DFT results

With GGA-PBEsol, we obtain for neutral Mnᵢ in La₂Zn₃MnGe₄ [P4̄m2] (supercell size: 30 atoms) a density of states within about 0.4 eV of the Fermi level of 0.449 states/eV per atom, a spin polarisation near the Fermi level of -25.08 %, a net spin moment of the cell of 9.67 μB and a largest spin moment on one atom of 3.212 μB.